DFT results

| compound | space group | system | theory | remark | result |
|---|---|---|---|---|---|
| niobium gallium carbide (Nb<sub>2</sub>GaC) | R-3m, #166 | constrained to the V<sub>2</sub>GaC lattice | r²SCAN | - | electronic density of states near the Fermi level (within about 0.2 eV) 0.349 states/eV per atom; Fermi velocity averaged over the Fermi surface 6.286 10⁵ m/s |
| Si2H2Cl4 | P21/c | - | HSE06+D3 | - | computed smallest valence-to-conduction band gap at the same k-point 5.853 eV |
| NbSbO<sub>5</sub> | P4/nmm, #129 | - | HSE | - | computed smallest valence-to-conduction band gap at the same k-point 4.133 eV |
| SrGe4Se4S | Immm | - | PET-OMat-S (machine-learned potential) | - | volume per atom 24.1 A^3/atom |
| W5Ta4Co | P4/mmm | - | PET-OMat-S (machine-learned potential) | without LO-TO splitting | ω<sub>max</sub>(Γ) 216 cm^-1 |
| LiNbIrAl | F-43m | - | WC | - | volume per atom 14.4 A^3/atom |
| Sc2Zn3Si | Fmmm | - | r²SCAN | - | unit-cell parameter a 6.511 Å; lattice constant b 8.449 Å; c lattice constant 14.61 Å; calculated density 5.192 g cm⁻³; mean nearest-neighbour (NN) spacing 2.593 Å |
| lanthanum iron silicide (LaFeSi) | P4/nmm, #129 | (100) in-plane biaxial strain of +3%, no out-of-plane cell relaxation | r²SCAN | - | electronic density of states near the Fermi level (within about 0.2 eV) 0.935 states/eV per atom; energy relative to the unstrained structure 14.62 meV/atom; direction-averaged in-plane stress σ<sub>ip</sub> (positive for tension) 3.537 GPa |